Calculated properties

Formula, Functional, Remark, Reaction energy with each species adsorbed separately [eV]
reaction Ru(C2H4)Cp(CO)2* → RuCp(CO)2* + C2H4* on Ru(0001), r²SCAN+rVV10//rev-vdW-DF2, this method puts whole depositions too far uphill, -0.16